Calculated properties

| Compound | Symmetry | Method | Formation energy [eV atom⁻¹] |
|---|---|---|---|
| Bi5Ir2O12 | C2/m | r2SCAN+rVV10 | -1.18 |
| Ti<sub>2</sub>PTe<sub>2</sub> | R-3m | r2SCAN+D4 | -1.05 |
| Sm<sub>3</sub>InC | Pm-3m | DFT-r2SCAN | -0.56 |
| CeRuSn | C2/m | DFT-r2SCAN | -0.70 |
| β-Mn-type W<sub>3</sub>Al<sub>2</sub>C | - | DFT-r2SCAN | -0.04 |
| CeCoGe<sub>3</sub> | I4mm | DFT-r2SCAN | -0.54 |
| Na<sub>2</sub>Au<sub>3</sub>Bi<sub>5</sub> | Ibam | r2SCAN+rVV10 | -0.07 |
| Ho3Pd7Si4 | C2/m | DFT-r2SCAN | -0.97 |
| La2CuSnO6 | P21/m | DFT-r2SCAN | -2.61 |
| Sc<sub>3</sub>ZrO | Cm | DFT-r2SCAN | -1.26 |
| Zr<sub>6</sub>C<sub>2</sub>N | P4<sub>2</sub>/mnm | r2SCAN+rVV10 | -0.94 |
| ordered Mg<sub>0.2</sub>Cd<sub>0.8</sub>Te | I-4 | r2SCAN+rVV10 | -0.62 |